First-principles data

AgSbBr₄ (space group P2/m, no. 10), 2D sheet, 2 layers thick; PBE+D3(BJ); ⟨dNN⟩: 2.808 Å; thickness between the outermost atoms: 9.753 Å; average spacing between adjacent layers: 6.257 Å
Hf₂SSe₂Te (space group P3m1, no. 156), S_{Hf} (q = 0) (next to 3 Se and 3 Te), supercell of 24 atoms; r2SCAN+D3(BJ); average outward relaxation of the first-neighbor shell around the defect: 0.022 Å; largest displacement of a host atom: 0.184 Å
Nb₃Sb (space group P4₂/mmc, no. 131), Pb_{Sb}, doped with 25% lead and biaxially strained by -2.4% in the (001) plane; DFT (r2SCAN) (remark: doubtful); average DOS within approximately ±0.4 eV of the Fermi level: 0.583 states/eV per atom
NaCuAs (space group P6₃/mmc, no. 194); DFT (r2SCAN); lattice constant a: 3.984 Å; unit cell dimension c: 8.896 Å
alpha-elemental tin, (001) surface plane, H-terminated 5.0 Å slab; DFT-PBE; calculated minimum direct band gap: 1.601 eV [measured: bulk Sn (α, Fd-3m): band gap 0.0 eV (300 K)]
ordered Hf₀.₅Ti₀.₅Si₂ (space group Amm2, no. 38); PET-OMAD-S (machine-learned potential); average volume per atom: 15 A^3/atom
Al3PSb2 (space group Cm); PET-OMAD-S (machine-learned potential); formation energy from the elements: -0.2 eV per atom
InGa3N4 (space group P3m1), Sn substituting for Ga (site 3 of 3), 16.7% Sn; DFT (r2SCAN); lattice constant a: 3.307 Å; unit cell dimension c: 11.04 Å; average distance from the impurity site to the 4 nearest atoms: 2.169 Å; atomic volume change ΔΩ/Ω0: 4.997 %
Ca2NF (space group R-3m), neutral Ca vacancy, 28-atom cell; PBE+D3(BJ); calculated max. energy gap near EF: 1.888 eV; calculated gap between the highest occupied and lowest unoccupied levels: 0.273 eV
TlAuP₂ (space group R3m, no. 160), (112̄0) surface plane, film 8.1 angstroms in thickness; DFT (r2SCAN); workfunction: 5.3 eV
NbSnS2Se2 (space group Cm), sheet, 2 layers; PBE+D3(BJ); workfunction: 5.5 eV
MgPb, (100)-cut slab, about 11 Å thick, orientation given in the ordered crystal's axes, with zinc in place of the outermost magnesium; DFT (LDA); average DOS within approximately ±0.2 eV of the Fermi level: 0.433 states/eV per atom
BiSbTe₃ (space group C2/m, no. 12), 2D sheet, 1-layer slab; PBE+D3(BJ); electron affinity (EA): 4.3 eV
aluminium arsenide (AlAs), (110) surface plane, film 18.2 angstroms in thickness; SCAN; IP: 5.6 eV [measured: AlAs (F-43m): ionisation energy 6 eV]
silicon(IV) oxide (SiO₂), (0001)-cut slab, roughly 13 angstroms thick; DFT (LDA); electron affinity (EA): 4.9 eV
WMoReS₆ (space group Cm, no. 8); r2SCAN+D3(BJ); formation energy from the elements: -0.8 eV per atom